Simulation summary

[HSE06 hybrid DFT] Ni7Ag in Fm-3m, cubic (remark: doubtful: the cells may be in different spin or electronic states, so their differences needn't come from the stated change): density of states within about 0.2 eV of the Fermi level = 0.198 states/eV per atom, spin polarisation near the Fermi level = 21.24 %, largest spin moment on one atom = 1.202 μB